First-principles data

| Formula | Symmetry | Case | Theory | Remark | Result |
|---|---|---|---|---|---|
| Pb2O3 | Pnma | (001) surface, 11.7 Å film | mBEEF | doubtful: the cells may differ in a second way, such as a distortion that only some of them made, so their differences needn't come from the stated change | electron affinity 4.0 eV |
| Zn4SrGe3 | No. 123 | - | DFT (PBEsol) | - | density of states within about 0.4 eV of the Fermi energy 0.227 states/eV per atom |
| MgCaS2O8 | No. 164 | - | DFT (r2SCAN) | - | a 5.076 Å; c lattice constant 6.597 Å; calculated density 2.894 g/cm³; ⟨dNN⟩ 1.601 Å; mean interatomic distance between sulfur and its 4 nearest neighbouring atoms 1.470 Å |
| In2Pt | - | (101) thin film, approx. thickness 11 Å, Al instead of the outermost In | rev-vdW-DF2 | doubtful | density of states within about 0.2 eV of the Fermi energy 0.492 states/eV per atom |
| ZnAgAu4Mg2 | No. 123 | neutral Ag_Au, calculated in a cell of 32 atoms | GAM | - | density of states within about 0.4 eV of the Fermi energy 0.272 states/eV per atom |
| Mo3NbS7Se | No. 6 | Cr_Mo (next to 6 S), 1 out of 6 | rVV10 | - | ΔE_sub 0.8 eV |
| Fe4Co3 | R-3m | - | DFT (PBEsol) | - | elastic tensor component C13 117.6 GPa; elastic tensor component C33 423.9 GPa; elastic tensor component C44 94.45 GPa; maximum local spin moment 2.719 μB; Poisson's ratio (Voigt–Reuss–Hill average) 0.288; longitudinal sound speed in the polycrystalline material 6.514 km/s |
| In2Au2Sn | P21/m | - | PET-OMAD-S (machine-learned potential) | - | lowest zone-center optical phonon frequency (negative if imaginary) 29.42 cm-1 |